DFT results

Compound; measured; Theory; Calculated smallest direct gap [eV]
titanium dioxide-II; TiO2 (anatase, I41/amd): smallest direct gap = 3.5 eV; HSE06 hybrid DFT; 4.27